Simulation summary

According to r²SCAN, AgAu2AsS4 (I-42m) has a calculated density of 6.55 g/cm^3, an energy relative to competing phases of 175 meV/atom and an energy of cohesion of 3.03 eV/atom. According to r2SCAN+rVV10, Cr2Mo2Te5 (C2/m) has a calculated density of 7.34 g/cm^3, an energy relative to competing phases of 185 meV/atom, an energy of cohesion of 3.74 eV/atom and a DOS at EF of 0.31 per eV per atom. According to r²SCAN, BaAlSn3 (C2/m) has a calculated density of 5.54 g/cm^3, an energy relative to competing phases of 0 meV/atom, an energy of cohesion of 3.50 eV/atom and a DOS at EF of 0.10 per eV per atom. At the r2SCAN+rVV10 level, AlVSeS3 (P21) shows a calculated density of 2.77 g/cm^3, an energy relative to competing phases of 206 meV/atom and an energy of cohesion of 4.28 eV/atom. According to r2SCAN+rVV10, LuVBi2 (I4mm) has a calculated density of 10.26 g/cm^3, an energy relative to competing phases of 30 meV/atom, an energy of cohesion of 4.11 eV/atom and a DOS at EF of 0.26 per eV per atom. According to r2SCAN+rVV10, Ga2O2(SeO3) (P21/c) has a calculated density of 4.56 g/cm^3, an energy relative to competing phases of 32 meV/atom and an energy of cohesion of 4.48 eV/atom. According to r²SCAN, La2MnN3 (Immm) has a calculated density of 6.80 g/cm^3 and an energy of cohesion of 5.52 eV/atom. According to r²SCAN, MoNiIrSi2 (Pnma) has a calculated density of 10.37 g/cm^3, an energy relative to competing phases of 212 meV/atom, an energy of cohesion of 5.74 eV/atom and a DOS at EF of 0.51 per eV per atom. According to r²SCAN, Mg3HfO5 (P21/c) has a calculated density of 5.80 g/cm^3, an energy relative to competing phases of 35 meV/atom and an energy of cohesion of 6.07 eV/atom. At the r²SCAN level, Sr2Co2ScN3 (Pmc21) shows a calculated density of 4.76 g/cm^3, an energy relative to competing phases of 90 meV/atom and an energy of cohesion of 4.83 eV/atom. At the r²SCAN level, Co3Rh5 (P-4m2) shows a calculated density of 10.71 g/cm^3, an energy relative to competing phases of 235 meV/atom, an energy of cohesion of 4.96 eV/atom and a DOS at EF of 1.00 per eV per atom. At the r2SCAN+rVV10 level, LaAuS (I41/acd) shows a calculated density of 8.82 g/cm^3, an energy relative to competing phases of 33 meV/atom, an energy of cohesion of 5.42 eV/atom and a DOS at EF of 0.21 per eV per atom. According to r²SCAN, Ti8AlC4 (I4/m) has a calculated density of 4.36 g/cm^3, an energy relative to competing phases of 34 meV/atom, an energy of cohesion of 6.25 eV/atom and a DOS at EF of 0.59 per eV per atom. At the r²SCAN level, Mn7Ir4Pt (P-4m2) shows a calculated density of 13.44 g/cm^3, an energy relative to competing phases of 44 meV/atom, an energy of cohesion of 5.17 eV/atom and a DOS at EF of 0.60 per eV per atom. At the r²SCAN level, La2AlWN5 (P-1) shows a calculated density of 6.65 g/cm^3, an energy relative to competing phases of 63 meV/atom and an energy of cohesion of 6.21 eV/atom. According to r²SCAN, PtInSi (P4/nmm) has a calculated density of 10.05 g/cm^3, an energy of cohesion of 4.78 eV/atom and a DOS at EF of 0.298 per eV per atom. According to r2SCAN+U, FeAlO3 (C2/m) has a calculated density of 4.38 g/cm^3. According to r²SCAN, AgOF (P-1) has a calculated density of 5.28 g/cm^3, an energy relative to competing phases of 48 meV/atom and an energy of cohesion of 2.91 eV/atom. At the r²SCAN level, Ba2HfNbTe6 (P-1) shows a calculated density of 6.24 g/cm^3 and an energy of cohesion of 4.30 eV/atom. According to r²SCAN, Cu3AsO4 (I-42m) has a calculated density of 5.71 g/cm^3, an energy relative to competing phases of 157 meV/atom and an energy of cohesion of 3.96 eV/atom. At the r²SCAN level, Mn4Ir2Pd4Si (I4mm) shows a calculated density of 10.99 g/cm^3, an energy of cohesion of 4.79 eV/atom and a DOS at EF of 0.482 per eV per atom. According to r²SCAN, PmUSn3 (Pmma) has a calculated density of 8.86 g/cm^3, an energy relative to competing phases of 3 meV/atom and a DOS at EF of 0.62 per eV per atom. According to r²SCAN, Mn3InAl5 (Cmcm) has a calculated density of 4.88 g/cm^3, an energy relative to competing phases of 37 meV/atom, an energy of cohesion of 3.55 eV/atom and a DOS at EF of 0.38 per eV per atom. At the r²SCAN level, Ti2FeRh2Sn2 (P-4m2) shows a calculated density of 8.35 g/cm^3, an energy relative to competing phases of 16 meV/atom, an energy of cohesion of 5.08 eV/atom and a DOS at EF of 0.53 per eV per atom.